First-principles data

Calculations on Zr3GeO8 [I-42m] (strained +2.25% in shear between [001] and [110]) with PBEsol yield a static dielectric constant of 24.2.
Calculations on AlLuMgO4 [Imma] (uniaxially strained by +2% along [010]) with r²SCAN yield a static dielectric constant of 12.8.
Calculations on Ir2As2TeSe [P21] with r²SCAN yield a static dielectric constant of 20.5.
Calculations on BiLa3Sc4O12 [P1] (+2% equibiaxial strain in (001), other strain components zero) with r²SCAN yield a static dielectric constant of 43.1.
With r²SCAN, we obtain for Sr4SbTe2Cl [I4/mmm] (biaxial ε∥ = -2.4%, (100) plane) (remark: doubtful) a static dielectric constant of 15.6.
Calculations on InPO4 [I-4] with PBEsol yield a static dielectric constant of 5.2.
With PBEsol, we obtain for GaInCdSe2Te2 [C2] (at 4 GPa) (remark: doubtful) a static dielectric constant of 12.8.
Calculations on ilmenite-type sodium niobate [R-3] (biaxial ε∥ = +1%, (0001) plane) with PBEsol yield a static dielectric constant of 14.9. Experiment gives unstrained NaNbO3 (perovskite, Pbcm) a static permittivity of 350.
With PBEsol, we obtain for ZnCdMg2Se4 [Pmm2] a static dielectric constant of 8.8.
Calculations on HfLa2MgO6 [R3] with PBEsol yield a static dielectric constant of 56.4.
With PBEsol, we obtain for NaLaS2 (sodium lanthanum sulfide) [R-3m] a static dielectric constant of 14.4.
Calculations on Ge3Si4C7 [R3m] with PBEsol yield a static dielectric constant of 10.8.
Calculations on Cs3KRb2Au3Br3 [Cm] (on the lattice of Cs3KRb2Au3Cl3) with r²SCAN yield a static dielectric constant of 5.2.
With PBEsol, we obtain for Bi2ScO4Br [P4/mmm] a static dielectric constant of 28.0.
With PBEsol, we obtain for Ag2MgSiS4 [Pmn21] a static dielectric constant of 8.3.
Calculations on LaLuO3 (lanthanum lutetium oxide) [Pnma] (uniaxially strained by -2% along [100]) with r²SCAN yield a static dielectric constant of 33.5. In experiments on unstrained LaLuO3 (perovskite, Pnma), the static permittivity is 22 (single crystal).